monoclinic HfO2 (P21/c), Pd on Hf's site, net spin 1 μB at charge -1 and 0 μB at charge -2, in a metastable form at charge -1 by r2SCAN => mass-weighted displacement ΔQ between charge states -1 and -2 5.70 amu^½ Å, ΔR_max between charge states -1 and -2 0.48 Å